formula; system; functional; greatest force pulling the SiI back [eV/Å]; rise of the SiI at the greatest force [Å]; angle of its flight from the normal (as the SiI comes clear) [degrees]; kinetic energy of its lateral motion (as the SiI comes clear) [eV]; kinetic energy of its rotation and vibration (as the SiI comes clear) [eV]; kinetic energy of the slab (as the SiI comes clear) [eV]
Si(111) with singly terminated top-layer atoms (0.9 per nm² carrying I instead of H, any others keeping H); recoil ejection of SiI from the surface, single trajectory, recoil energy 30.81 eV, whole SiI group kicked along the outward surface normal, 3 Si–Si bonds to the surface, group's Si atom 2.49 Å below the topmost atom, 1.15 nm² cell, 0 K; r²SCAN molecular dynamics; 4.77; 1.23; 0; 0.00; 0.72; 0.42